Calculated properties

compound  space group  system  functional  strain energy Es [meV/atom]  shear stress [GPa]
PoTeSe4  P2/m  +1.8% shear strain between [100] and [010]  rVV10  0.700  0.423